Simulation summary

1. orthorhombic MgAl₃ (Cmmm), +3% biaxial strain in the (001) plane: r2SCAN electronic density of states near the Fermi level (within about 0.2 eV) 0.373 states/eV per atom, average in-plane stress (tensile positive) 2.805 GPa